Simulation summary

Ru(Me-amd)2(CO)2/O2 thermal ALD process for Ru on Ru(10-15), doses: 10 Pa for 2 s then 100 Pa for 10 s, with 5 s purges, Me-amd: N,N'-dimethylacetamidinate / a mean-field microkinetic model on optB88-vdW//rev-vdW-DF2 (worse than guessing on published processes) (remark: this model missed its lab check; every site acts as a step edge in the model; the precursor already loosens a ligand as it lands; the model has no sink for the precursor's carbon, so any that stays limits growth; saturation is unsure, as dense layers rebuild the surface; unlimited, CVD-like growth from an endless supply of gas, with solid C favoured) / net Ru GPC at 100 °C: 40 atoms/nm² / net Ru GPC at 200 °C: 56 atoms/nm²